DFT results

| Formula | Symmetry | System | Functional | Remark | Result |
|---|---|---|---|---|---|
| rock-salt PbSe | Fm-3m | (001) surface, 15.3 Å film | LDA | - | VBM depth below vacuum 4.68 eV |
| SnSi₅ | P3m1 | neutral Vac_Sn, 24-atom cell, Sn-rich | LDA | doubtful: it includes the strain energy of another functional's geometry | defect formation energy 2.53 eV |